First-principles data

Compound	Space group	Theory	Remark	Energy of mixing ΔE_mix (reference states: BP and BSb, both in space group P63mc) [meV per atom]
B₆SbP₅	P31m	HSE06 hybrid DFT	doubtful: it includes the strain energy of another functional's geometry	50.16